According to r2SCAN, an O atom (bonded to 1 In, 1 Ga and 2 Zn; 2.97 Å from the defect) at interstitial H (charge -1; as H on metal; nearest metals Ga at 1.7 Å, Zn at 1.7 Å, Ga at 3.0 Å, In at 3.3 Å and Ga at 3.4 Å) in amorphous form of InGaZnO4 (remark: such values missed their lab check; a learned potential made the glass; the structure isn't a minimum in HSE06; usually not the lowest form at this charge) has a ¹⁷O quadrupole coupling constant (C_Q) of -2.87 MHz and an EFG tensor asymmetry of 0.70.